Simulation summary

With r2SCAN+rVV10, we obtain for the reaction HfCl4 → HfCl3* + Cl* at a full inhibitor layer of HCOOH (bound by HCOOH → CHO2* + ½ H2; 7.4 per nm²), less one molecule per cell, on bare W(110) (1.48 nm² cell) (remark: not checked against measurements) an E_TS relative to the separated reactants of -0.86 eV, an activation energy E_a referenced to the adsorbed state of 1.10 eV, a transition-state destabilization by the inhibitor (positive if raised), inhibited minus uninhibited surface at their respective best sites of 2.16 eV and a ΔE_rxn (separated reactants → adsorbed products) of -0.94 eV.
Calculations on the reaction [C2F3O2]* + Hf(NMe2)4 → NMe2* + [C2F3O2]Hf(NMe2)3 (Hf(NMe2)4 = tetrakis(dimethylamido)hafnium) at a full inhibitor layer of CF3COOH (bound by CF3COOH + OH* → C2O2F3* + H2O; 3.4 per nm²), less one molecule per cell, on a-SiO2 (4.1 OH/nm²) (lateral cell area: 1.45 nm²) with rev-vdW-DF2//r2SCAN+rVV10 (remark: not checked against measurements; a higher saddle may lie on the way; an unconfirmed saddle; one patch of a glass that a learned potential made; the slab has a lower form) yield an E_TS relative to the separated reactants of -0.28 eV and an activation energy E_a referenced to the adsorbed state of 0.31 eV.
With HSE06-D3(BJ)//r2SCAN+rVV10, we obtain for the reaction N-[C4H8O]* + RuCp2 → N-Ru(C5H5)* + [C4H8O]C5H5* (RuCp2 = bis(cyclopentadienyl)ruthenium) at a full inhibitor layer of butanal (bound by butanal → C4H8O*; 0.9 per nm²) on amorphous Si3N4 surface with 4.3 NH2 nm⁻² and 4.3 NH nm⁻² (lateral cell area: 1.16 nm²) (remark: not checked against measurements; a higher saddle may lie on the way; from a constrained structure, not a true saddle; its edge-sharing tetrahedra may be unusually reactive; one patch of a glass that a learned potential made; the slab has a lower form) an E_TS relative to the separated reactants of 3.48 eV and an activation energy E_a referenced to the adsorbed state of 4.47 eV.
Calculations on the reaction [C6H15O3Si]* + Ru(EtCp)(dmpd) → dmpd* + [C6H15O3Si]Ru(EtCp)* (Ru(EtCp)(dmpd) = (2,4-dimethylpentadienyl)(ethylcyclopentadienyl)ruthenium) at a full inhibitor layer of trimethoxy(propyl)silane (bound by Si(nPr)(OMe)3 → SiC6H15O3* + ½ H2; 1.9 per nm²) on clean Ru(0001) (lateral cell area: 1.57 nm²) with rev-vdW-DF2//r2SCAN+rVV10 (remark: not checked against measurements; from a constrained structure, not a true saddle) yield an E_TS relative to the separated reactants of 3.65 eV and an activation energy E_a referenced to the adsorbed state of 4.28 eV.